Simulation summary

Crystal; Case; Theory; Remark; Overall reaction energy per atom removed [eV]
chlorinated m-HfO2(-111), Cl areal density 9.2 × 10¹⁴ cm⁻²; reaction Hf* + 4 Cl* + H2O(g) → Hf vacancy + HfCl3(OH)(g) + HCl(g) at a top Hf atom (originally bonded to 4 O and 3 Cl), 1.31 nm² cell; RPBE//r2SCAN+rVV10; "r2SCAN+rVV10 missed its lab check on which materials etch; includes the strain of a crowded layer; may include a rearrangement of the surface"; -2.19
CoCl2 (10-14) with one CoCl2 unit added; reaction Co* + 2 Cl* + 2 THF(g) → CoCl2(THF)2(g) at the added Co atom (originally bonded to 4 Cl), 1.49 nm² cell; r2SCAN+rVV10; not checked against measurements; -0.69